DFT results

## clean Si(111)-2×2 with adatoms, band of the Si-Cl stretch of Cl bonded to Si (2 modes per cell) at the reacting site after the step SiH2Cl2(g) → SiH2Cl* + Cl* (at an adatom and the nearest rest atom (bare Si and bare Si)), in-plane cell area of 1.5 nm²
PBEsol results
remark: the product may have lower forms
intensity-weighted centroid of the harmonic frequencies: 527 cm^-1

## hydroxylated α-cristobalite SiO2(101) (single silanols, 4.9 OH/nm²), gain peak (mostly the O-H stretch of weakly hydrogen-bonded OH bonded to Si; the higher in wavenumber of 2 such) in the infrared difference spectrum (after less before, reacting groups only, field normal to the surface, 20 cm-1 line width) of the step O-H* + HfBr4 → O-HfBr3* + HBr, in-plane cell area of 1.6 nm²
r²SCAN+rVV10 results
remark: such values missed their lab check in r2SCAN+rVV10; the product may have lower forms
harm. freq.: 3756 cm^-1